| Crystal | Space group | Case | Theory | Remark | Electron effective mass [m_0] | experimental value |
|---|---|---|---|---|---|---|
| RbCaSbI₆ | #149 | - | GGA-PBEsol | - | 0.98 | - |
| KLaZrSnO₆ | #113 | - | r²SCAN | - | 0.44 | - |
| As2Te3 | Pnma | - | r2SCAN+rVV10 | - | 0.17 | As2Te3 (C2/m): electron mass = 0.36 m_e (300 K) |
| InAl3B2N6 | P3m1 | at 10 GPa | r²SCAN | - | 0.81 | - |
| Ga₂SeSTe | #9 | +1.5% shear, axes [010] and [001] | GGA-PBEsol | doubtful | 0.35 | - |
| CuAgC4N6 | Amm2 | +2% biaxial strain in the (001) plane | GGA-PBEsol | - | 0.38 | - |
| Cs2GeClBr3 | Immm | -3% biaxial strain in the (001) plane | HSE | - | 0.17 | - |
| In₅AlSb₆ | #6 | - | r²SCAN | - | 0.02 | - |
| LuScTa2N4O2 | Fmm2 | - | GGA-PBEsol | - | 0.51 | - |
| ordered Mg₀.₆Zn₀.₄Te | #8 | using the Cd₃Zn₂Te₅ cell parameters | GGA-PBEsol | - | 0.13 | - |
| Mg2AlSbN4 | Pmn21 | +1.5% uniaxial strain along [001], other dimensions held | HSE | - | 0.25 | - |
| Cs₃Tl₂GaO₆ | #12 | (010) biaxial strain, ε = +1.5% | HSE | - | 0.30 | - |